{"compound": "isolated Mg⁰–P⁰ atom pair", "system": "lowest electronic state found, relative to the separate atoms", "method": "scalar-relativistic CCSD(T)", "remark": "not checked against measurements", "two-body interaction energy at 0.4 Å separation [eV]": 874.6, "two-body interaction energy at 0.45 Å separation [eV]": 674.5, "two-body interaction energy at 0.5 Å separation [eV]": 522.5, "two-body interaction energy at 0.6 Å separation [eV]": 295.3, "two-body interaction energy at 0.7 Å separation [eV]": 173.5, "two-body interaction energy at 0.8 Å separation [eV]": 107.7}
{"compound": "an isolated pair of neutral Xe and Pt atoms", "system": "lowest electronic state found, relative to the separate atoms", "method": "scalar-relativistic PBE0", "remark": "not checked against measurements", "two-body interaction energy at 0.4 Å separation [eV]": 8899.9, "two-body interaction energy at 0.45 Å separation [eV]": 6211.2, "two-body interaction energy at 0.5 Å separation [eV]": 4492.1, "two-body interaction energy at 0.6 Å separation [eV]": 2511.9, "two-body interaction energy at 0.7 Å separation [eV]": 1454.0, "two-body interaction energy at 0.8 Å separation [eV]": 872.4}
{"compound": "an isolated pair of neutral O and Sr atoms", "system": "lowest electronic state found, relative to the separate atoms", "method": "scalar-relativistic PBE0", "remark": "not checked against measurements", "two-body interaction energy at 1 Å separation [eV]": 41.95, "two-body interaction energy at 1.1 Å separation [eV]": 23.65, "two-body interaction energy at 1.2 Å separation [eV]": 12.80, "two-body interaction energy at 1.3 Å separation [eV]": 6.121, "two-body interaction energy at 1.4 Å separation [eV]": 1.853, "two-body interaction energy at 1.5 Å separation [eV]": -0.913}
{"compound": "isolated Se⁰–Y⁰ atom pair", "system": "lowest electronic state found, relative to the separate atoms", "method": "scalar-relativistic PBE0", "remark": "not checked against measurements", "two-body interaction energy at 0.3 Å separation [eV]": 8435.5, "two-body interaction energy at 0.35 Å separation [eV]": 5700.4, "two-body interaction energy at 0.4 Å separation [eV]": 3941.6, "two-body interaction energy at 0.45 Å separation [eV]": 2831.3, "two-body interaction energy at 0.5 Å separation [eV]": 2107.0, "two-body interaction energy at 0.6 Å separation [eV]": 1132.8}
{"compound": "an isolated pair of neutral Mg and Pt atoms", "system": "lowest electronic state found, relative to the separate atoms", "method": "scalar-relativistic PBE0", "remark": "not checked against measurements; lacks spin-orbit coupling, which matters here", "two-body interaction energy at 1.5 Å separation [eV]": 10.32, "two-body interaction energy at 1.6 Å separation [eV]": 5.739, "two-body interaction energy at 1.8 Å separation [eV]": 0.740, "two-body interaction energy at 2 Å separation [eV]": -1.295, "two-body interaction energy at 2.2 Å separation [eV]": -1.924}
{"compound": "isolated Mn⁰–Zn⁰ atom pair", "system": "lowest electronic state found, relative to the separate atoms", "method": "scalar-relativistic r2SCAN", "remark": "not checked against measurements", "two-body interaction energy at 1.2 Å separation [eV]": 36.97, "two-body interaction energy at 1.3 Å separation [eV]": 24.40, "two-body interaction energy at 1.4 Å separation [eV]": 16.11, "two-body interaction energy at 1.5 Å separation [eV]": 10.83, "two-body interaction energy at 1.6 Å separation [eV]": 7.205, "two-body interaction energy at 1.8 Å separation [eV]": 3.141}
{"compound": "isolated Be⁰–Cl⁰ atom pair", "system": "lowest electronic state found, relative to the separate atoms", "method": "scalar-relativistic PBE0", "remark": "not checked against measurements", "two-body interaction energy at 1.3 Å separation [eV]": 1.260, "two-body interaction energy at 1.4 Å separation [eV]": -1.367, "two-body interaction energy at 1.5 Å separation [eV]": -2.930}
{"compound": "isolated Cs⁰–Bi⁰ atom pair", "system": "lowest electronic state found, relative to the separate atoms", "method": "scalar-relativistic Hartree-Fock", "remark": "not checked against measurements", "two-body interaction energy at 0.4 Å separation [eV]": 9553.9, "two-body interaction energy at 0.45 Å separation [eV]": 6745.1, "two-body interaction energy at 0.5 Å separation [eV]": 4925.1, "two-body interaction energy at 0.6 Å separation [eV]": 2764.7, "two-body interaction energy at 0.7 Å separation [eV]": 1628.9, "two-body interaction energy at 0.8 Å separation [eV]": 1011.7}
{"compound": "isolated K⁰–Ir⁰ atom pair", "system": "lowest electronic state found, relative to the separate atoms", "method": "scalar-relativistic CCSD(T)", "remark": "not checked against measurements; lacks spin-orbit coupling, which matters here", "two-body interaction energy at 1.6 Å separation [eV]": 7.610, "two-body interaction energy at 1.8 Å separation [eV]": 2.434, "two-body interaction energy at 2 Å separation [eV]": 0.464, "two-body interaction energy at 2.2 Å separation [eV]": -0.711}
{"compound": "isolated Co⁰–Os⁰ atom pair", "system": "lowest electronic state found, relative to the separate atoms", "method": "scalar-relativistic CCSD(T)", "remark": "not checked against measurements; lacks spin-orbit coupling, which matters here", "two-body interaction energy at 1 Å separation [eV]": 137.4, "two-body interaction energy at 1.1 Å separation [eV]": 80.98, "two-body interaction energy at 1.2 Å separation [eV]": 47.36, "two-body interaction energy at 1.3 Å separation [eV]": 27.39, "two-body interaction energy at 1.4 Å separation [eV]": 15.66, "two-body interaction energy at 1.5 Å separation [eV]": 8.867}
{"compound": "an isolated pair of neutral V and Zn atoms", "system": "lowest electronic state found, relative to the separate atoms", "method": "scalar-relativistic CCSD(T)", "remark": "not checked against measurements", "two-body interaction energy at 0.25 Å separation [eV]": 7528.0, "two-body interaction energy at 0.3 Å separation [eV]": 4863.6, "two-body interaction energy at 0.35 Å separation [eV]": 3321.8, "two-body interaction energy at 0.4 Å separation [eV]": 2370.2, "two-body interaction energy at 0.45 Å separation [eV]": 1662.2, "two-body interaction energy at 0.5 Å separation [eV]": 1167.8}
{"compound": "isolated Fe⁰–La⁰ atom pair", "system": "lowest electronic state found, relative to the separate atoms", "method": "scalar-relativistic MP2", "remark": "not checked against measurements", "two-body interaction energy at 0.45 Å separation [eV]": 2978.8, "two-body interaction energy at 0.5 Å separation [eV]": 2119.4, "two-body interaction energy at 0.6 Å separation [eV]": 1145.3, "two-body interaction energy at 0.7 Å separation [eV]": 665.6, "two-body interaction energy at 0.8 Å separation [eV]": 392.5, "two-body interaction energy at 0.9 Å separation [eV]": 228.7}
{"compound": "an isolated pair of neutral Cu and Os atoms", "system": "lowest electronic state found, relative to the separate atoms", "method": "scalar-relativistic LDA", "remark": "not checked against measurements; lacks spin-orbit coupling, which matters here", "two-body interaction energy at 1.6 Å separation [eV]": 5.772, "two-body interaction energy at 1.8 Å separation [eV]": 0.043, "two-body interaction energy at 2 Å separation [eV]": -2.138, "two-body interaction energy at 2.2 Å separation [eV]": -2.748}
{"compound": "an isolated pair of neutral Nb and In atoms", "system": "lowest electronic state found, relative to the separate atoms", "method": "scalar-relativistic Hartree-Fock", "remark": "not checked against measurements", "two-body interaction energy at 1.4 Å separation [eV]": 49.50, "two-body interaction energy at 1.5 Å separation [eV]": 34.41, "two-body interaction energy at 1.6 Å separation [eV]": 24.08, "two-body interaction energy at 1.8 Å separation [eV]": 11.50, "two-body interaction energy at 2 Å separation [eV]": 5.157, "two-body interaction energy at 2.2 Å separation [eV]": 1.980}
{"compound": "isolated Ne⁰–Au⁰ atom pair", "system": "lowest electronic state found, relative to the separate atoms", "method": "scalar-relativistic r2SCAN", "remark": "not checked against measurements", "two-body interaction energy at 1.2 Å separation [eV]": 37.56, "two-body interaction energy at 1.3 Å separation [eV]": 23.67, "two-body interaction energy at 1.4 Å separation [eV]": 14.95, "two-body interaction energy at 1.5 Å separation [eV]": 9.493, "two-body interaction energy at 1.6 Å separation [eV]": 6.088, "two-body interaction energy at 1.8 Å separation [eV]": 2.603}
{"compound": "an isolated pair of neutral S and Y atoms", "system": "lowest electronic state found, relative to the separate atoms", "method": "scalar-relativistic ωB97M-V", "remark": "not checked against measurements", "two-body interaction energy at 1.1 Å separation [eV]": 78.22, "two-body interaction energy at 1.2 Å separation [eV]": 50.98, "two-body interaction energy at 1.3 Å separation [eV]": 33.28, "two-body interaction energy at 1.4 Å separation [eV]": 21.03, "two-body interaction energy at 1.5 Å separation [eV]": 12.53, "two-body interaction energy at 1.6 Å separation [eV]": 6.439}